Calculated properties

the elementary step NH3* + F* ⟶ NH2* + HF* on F-precovered Mo(321) at 10.8 F per nm² (surface cell area 1.11 nm²) was studied in r²SCAN+rVV10//rev-vdW-DF2 (remark: the same calculation in rev-vdW-DF2 missed its lab check on clean surfaces' barriers), where its reverse activation energy relative to the separately adsorbed products equals 0.36 eV.
the decomposition of surface-bound Si2H6 to surface-bound SiH3SiH2 and H on Ru(10-15) with 5.9 coadsorbed Si atoms per nm² (surface cell area 1.35 nm²) was studied in RPBE//rev-vdW-DF2 (remark: an adsorbate has partly split), where its reverse activation energy relative to the separately adsorbed products equals 1.00 eV.